Calculated properties

LaRu3Si2 (space group P6/mmm, no. 191), 12 GPa
functional: DFT (PBE)
theoretical bandgap: 0.00 eV
lab value: LaRu3Si2 (phase not stated) at ambient pressure: band gap 0 eV (a metal, no gap)

ordered Hf0.5Zr0.5Cl4 (space group P-1, no. 2)
functional: HSE06@PBE
theoretical bandgap: 5.23 eV